{"formula": "K2NaAu3C6", "sg": "C2/m", "xc": "WC", "remark": "doubtful: it includes the strain energy of another functional's geometry", "mixing energy relative to NaAuC2 and KAuC2 in the P4/mmm structure [meV/atom]": 11.73}